DFT results

baddeleyite-type hafnium oxide by revPBE (remark: doubtful: it includes the strain energy of another functional's geometry) => E_f -3.5 eV/atom [measured: formation enthalpy -1117.6 kJ/mol, or -3.861 eV/atom (monoclinic, 298 K, combustion calorimetry)]
3C-silicon carbide (No. 216) by LDA (remark: doubtful: it includes the strain energy of another functional's geometry) => E_f -0.3 eV/atom [measured: formation enthalpy -65.3 kJ/mol, or -0.338 eV/atom (cubic, beta, 298.15 K)]
ZrTiGe2Si2 (C2) by r2SCAN => E_f -0.4 eV/atom
rock-salt hafnium nitride by PET-MAD-S 1.6 (machine-learned potential) => E_f -1.9 eV/atom [measured: formation enthalpy -373.6 kJ/mol (298.15 K)]
SrSnS3 (No. 62) by PET-OMAD-S+D3(BJ) (machine-learned potential) => E_f -1.4 eV/atom
In6Se5S (Cm) by r2SCAN+D3(BJ) => E_f -0.7 eV/atom
Ti4Fe8SnC3 (No. 221) by r2SCAN => E_f 0.6 eV/atom
ordered Zr0.5Ti0.5Si2 (No. 38) by LDA (remark: doubtful: it includes the strain energy of another functional's geometry) => E_f -0.7 eV/atom
α-quartz silica (No. 152) by PBE => E_f -2.7 eV/atom [measured: formation enthalpy -910.94 kJ/mol, or -3.1471 eV/atom (alpha quartz)]
In2GaSb3 (P3m1) by PBEsol => E_f -0.1 eV/atom
ordered Ba1.5Sr0.5AlNbO6 (No. 107) by PBEsol => E_f -3.0 eV/atom
Sn4Si4C5Ge3 (Pm) by MACE-MPA-0 (machine-learned potential) => E_f 0.4 eV/atom